DFT results

The (20-1) face of ordered CuAlTe1.5Se0.5 (C2) was studied in r2SCAN+rVV10, where its surface formation energy equals 0.58 J/m^2.